First-principles data

Hg₄S₃Se in P3m1 was studied in SevenNet-l3i5 (machine-learned potential), where its formation energy equals -0.15 eV per atom. RuIn₃ in P4₂/mnm was studied in HSE06@PBE, where its calculated band gap equals 0.59 eV. Within PBE, LuYAl₂O₆ in R32 is found to have a calculated smallest valence-to-conduction band gap at the same k-point of 5.265 eV. Cu₆Sn₅ in C2/c (+3% (001) biaxial strain) was studied in LDA, where its electronic DOS in a window of about ±0.4 eV centered on the Fermi energy equals 0.336 states/eV per atom, its E(ε) − E(0) equals 16.43 meV atom⁻¹ and its average of the two in-plane principal stresses (tension taken as positive) equals 4.882 GPa. Within PBE+D3, a two-dimensional (2D) nanosheet of Al₂SeS is found to have an E_vac − E_CBM of 3.98 eV. SnSi₄Ge₅ in Cm (uniaxial [001] strain of -3%) was studied in r2SCAN, where its calculated band gap equals 0.38 eV. Within PET-MAD-S 1.6 (machine-learned potential), NbW in Cmmm is found to have a bulk elastic modulus of 174 GPa. Within SevenNet-l3i5 (machine-learned potential), Cd₂Mg₂S₃Te in Pmmm (remark: without LO-TO splitting) is found to have a highest optical phonon frequency at Γ of 247 cm⁻¹. Within EAM (force field), Ti₃MoAl₈ in Amm2 (uniaxial [100] strain of -1.5%) is found to have a volume of 17.0 A^3/atom. Within PBE, RuCo2NiSi8 in R3m is found to have a volume of 13.5 A^3/atom. TaTiN₂ in Imm2 (+1% (010) biaxial strain) was studied in PET-OMat-S (machine-learned potential), where its volume equals 10.5 A^3/atom. Within WC, Ti₄CoAlN₂ in P6̄m2 is found to have a volume of 12.2 A^3/atom. Within PBEsol, Y₂Sc₃Al₂N₇ in R3m (-0.5% (0001) biaxial strain) is found to have a strain along the (0001) plane normal of 0.217 %. Within LAK, LaTaCoAu in Amm2 (in the LaHfCoAu lattice) is found to have a calculated band gap of 0.00 eV. Within B3LYP, B2NP in R3m (+1% biaxial strain in the (0001) plane) is found to have a calculated smallest valence-to-conduction band gap at the same k-point of 2.922 eV. CdZnSe₂ in P3m1 was studied in WC, where its volume equals 25.1 A^3/atom.